Computed values

K2BiNbO6 (R3)
functional: r²SCAN
atomic volume: 16.2 Å^3/atom

HfHg (P4/nmm)
functional: r²SCAN
atomic volume: 21.9 Å^3/atom